DFT results

r2SCAN gives AlGd3O (Pm-3m, #221) a largest atomic moment of 7.02 μB, a magnetisation of 0.00 T, a size of the spin polarisation at Fermi level of 0.00 % and a lead of parallel spins over the best other order of -17 meV per magnetic atom.
PBEsol predicts that CrYB4 (Pbam, #55) has a mean surface energy of the equilibrium shape of 2.957 J/m², a share of the equilibrium shape on its main form of face of 27 %, a flatness of the equilibrium shape of 1.01, an elongation of the equilibrium shape of 1.04, a sphericity of the equilibrium shape of 0.95 and a formation energy of a 5 nm particle of -0.494 eV per atom.